DFT results

Q: What does r2SCAN give for CdHfAs2 in R-3m (on the lattice of MgHfAs2)?
A: The ⟨dNN⟩ is 2.716 angstrom and the average of the 6 shortest interatomic distances from the Cd site is 2.786 angstrom.

Task: estimate the r2SCAN result for Sr₂CaO₃ in P3̄m1, no. 164 (+0.5% equibiaxial strain in (0001)).
Answer: strain along the (0001) plane normal -0.323 %

Q: What does PET-OMAD-S (machine-learned potential) give for MgYNO in P4/mmm, no. 123?
A: The atomic volume is 12.5 Å3/atom.

Q: What does PBEsol give for TiO3 in P63/mmc?
A: The near-Fermi-level density of states (DOS, window half-width ≈ 0.2 eV) is 0.267 states/eV per atom.

Task: estimate the PET-OMat-S (machine-learned potential) result for CaAlNi₄ in F4̄3m, no. 216.
Answer: arithmetic mean of the Voigt and Reuss shear moduli 42.81 GPa, polycrystalline Young's modulus (Hill) 115.0 GPa, elastic stiffness coefficient c11 168.7 GPa, elastic stiffness coefficient c12 99.14 GPa, elastic stiffness coefficient c44 49.19 GPa and νH 0.343

Q: What does PBEsol+SOC give for Hf2NiGa in P4/mmm?
A: The near-Fermi-level density of states (DOS, window half-width ≈ 0.2 eV) is 0.836 states/eV per atom.

Task: estimate the PBEsol result for Y₆Co₄NiPd in I4/mmm, no. 139 (uniaxial ε_[100] = +2.4%, ε⊥ = 0).
Answer: lowest ω_opt(Γ) (< 0 if imaginary) 60.32 cm^-1

Q: What does LDA give for Ga₂AlAsSb₂ in P3m1, no. 156?
A: The lowest ω_opt(Γ) (< 0 if imaginary) is 45.00 cm^-1.

Q: What does MACE-MPA-0 (machine-learned potential) give for MnNiPtAl in F-43m (remark: doubtful: the cell is unstable against strain in DFT)?
A: The elastic stiffness coefficient c11 is 173.8 GPa, the elastic stiffness coefficient c12 is 181.2 GPa and the elastic stiffness coefficient c44 is 96.76 GPa.

Task: estimate the PBEsol result for La2Lu2PSbBi2 in P2/m.
Answer: atomic volume 29.4 Å3/atom

Q: What does SG4 give for In₂GaAsSb₂ in P3m1, no. 156 (+1.5% equibiaxial strain in (0001))?
A: The atomic volume is 31.0 Å3/atom.

Q: What does PET-OMat-S (machine-learned potential) give for Sc₂S₃ in C2/m, no. 12 (uniaxial strain ε = -2.25% along [010])?
A: The ΔE vs. the undeformed cell is 3.648 meV per atom and the uniaxial tensile stress (negative in compression) is -2.467 GPa.

Q: What does r2SCAN give for Rb₂YSbTe₄ in P2/m, no. 10 (using the K₂YSbTe₄ cell parameters) (remark: without LO-TO splitting)?
A: The highest-frequency Γ mode without LO–TO splitting is 175 cm^-1.

Q: What does MACE-MPA-0 (machine-learned potential) give for CaPdAs₂O₆ in R3, no. 146 (remark: without LO-TO splitting)?
A: The highest-frequency Γ mode without LO–TO splitting is 742 cm^-1.

Q: What does SevenNet-l3i5 (machine-learned potential) give for WRu3Si4 in R3?
A: The E_f is -0.56 eV per atom.

Task: estimate the r2SCAN result for TiAuAl in F4̄3m, no. 216 (using the ZrAuAl cell parameters).
Answer: calculated Eg 0.71 eV